Simulation summary

r²SCAN+rVV10 run on Sn₂BiAgTe₄ (space group P2/m, No. 10) finished: ħω_p (intraband, unscreened) = 1.89 eV, lowest unscreened intraband plasma energy over electric-field directions = 1.35 eV, lowest plasmon energy = 15.13 eV, Q_LSP (−ε′/ε″) at 633 nm = 0.30, total solar absorptance of an opaque surface = 34 %, light transmittance τv of a 10 nm layer = 16 %
r²SCAN+rVV10 run on La₃CSb (space group P6₃/mmc, No. 194) finished: ħω_p (intraband, unscreened) = 2.58 eV, lowest unscreened intraband plasma energy over electric-field directions = 2.46 eV, lowest plasmon energy = 11.77 eV, total solar absorptance of an opaque surface = 56 %, light transmittance τv of a 10 nm layer = 36 %, width of the hyperbolic region = 0.00 eV
r2SCAN meta-GGA run on CuTaSi₂ (space group P4/nmm, No. 129) finished: ħω_p (intraband, unscreened) = 2.36 eV, lowest plasmon energy = 20.15 eV, total solar absorptance of an opaque surface = 48 %, light transmittance τv of a 10 nm layer = 16 %, width of the hyperbolic region = 0.00 eV, mean imaginary dielectric constant ε₂ due to interband transitions at wavelengths of 800 to 2500 nm = 22
r2SCAN meta-GGA run on Pt₂Rh₃Nb₃ (space group Pmmm, No. 47) finished: ħω_p (intraband, unscreened) = 4.62 eV, lowest unscreened intraband plasma energy over electric-field directions = 3.63 eV, lowest plasmon energy = 12.49 eV, Q_LSP (−ε′/ε″) at 633 nm = 0.10, total solar absorptance of an opaque surface = 35 %, light transmittance τv of a 10 nm layer = 11 %